{"formula": "hafnon (HfSiO4)", "case": "Fe substitutional on Hf (Fe(Hf)), charge -2, spin 2, about D2d symmetry", "xc": "PBEsol on HSE06 geometries", "integrated spin density summed over all Fe sites [electrons]": 3.66, "integrated spin density summed over all Hf sites [electrons]": 0.01, "integrated spin density summed over all O sites [electrons]": 0.32, "integrated spin density summed over all Si sites [electrons]": 0.02}